Calculated properties

| formula | case | functional | remark | result |
|---|---|---|---|---|
| 2H-MoSe2 (P63/mmc) with V on 12.5% of the Mo sites (2.0×10²¹ cm⁻³) | bulk layered crystal, periodic array of neutral dopants, at the undoped r2SCAN+rVV10 lattice, no spin-orbit coupling | HSE06 on r²SCAN+rVV10 geometries | not checked against measurements; its carriers are neither clearly free nor bound | conduction-band shift ΔEc relative to the undoped crystal, aligned at the host cores 0.068 eV; spectral weight retained by the conduction band edge 94 %; vanadium character of the conduction band edge 9.5 %; conduction band edge spin splitting (minority minus majority) 0.148 eV |
| 2H-MoSe2 (P63/mmc) with N on 6.25% of the Se sites (2.0×10²¹ cm⁻³) | bulk layered crystal, periodic array of neutral dopants, at the undoped r2SCAN+rVV10 lattice, no spin-orbit coupling | r²SCAN on r²SCAN+rVV10 geometries | not checked against measurements; its carriers are neither clearly free nor bound | conduction-band shift ΔEc relative to the undoped crystal, aligned at the host cores 0.143 eV; spectral weight retained by the conduction band edge 82 %; nitrogen character of the conduction band edge 0.5 % |